DFT results

| formula | system | method | remark | result |
|---|---|---|---|---|
| Ru at one Si site 0.3 Å deep in the Si-terminated C49-TiSi$_{2}$(021) slab | b the longest axis and a the shortest | r2SCAN+rVV10 on rescaled rev-vdW-DF2 geometries | the same calculation in rev-vdW-DF2 missed its lab check on pure metals; the real surface would probably be partly covered by its own adatoms | formation energy of substitutional Ru on the Si site (referenced to the elemental solids) 0.72 eV; segregation energy E$_{seg}$ with respect to the same type of site at a depth of 5.1 Å (negative if this site is favoured) -0.11 eV |
| Sb in place of one Ti atom 5.1 Å below the Si/Ti-terminated TiSi(210) surface | axes b < c < a | r2SCAN+rVV10 on rescaled rev-vdW-DF2 geometries | the same calculation in rev-vdW-DF2 missed its lab check on pure metals | E$_{subst}$ for Sb replacing Ti, with μ(Sb) = E(SbH$_{3}$, gas) − (3/2)E(H$_{2}$, gas) and μ(Ti) = E(solid Ti) per atom 4.03 eV |
| one Pd_Si substitutional defect at 4.5 Å depth under the h-MoSi$_{2}$(10$\bar{1}$1) surface with Si termination | - | RPBE on rescaled rev-vdW-DF2 geometries | the same calculation in rev-vdW-DF2 missed its lab check on pure metals | formation energy of substitutional Pd on the Si site (referenced to the elemental solids) 1.39 eV |
| Ge substituting for one Ni atom at a depth of 5.0 Å in Ni/Si-terminated NiSi(010) | indexed with b < a < c | r2SCAN+rVV10 on rescaled rev-vdW-DF2 geometries | the same calculation in rev-vdW-DF2 missed its lab check on pure metals | incorporation energy of Ge in place of Ni with respect to crystalline Ge and ferromagnetic crystalline Ni 3.32 eV |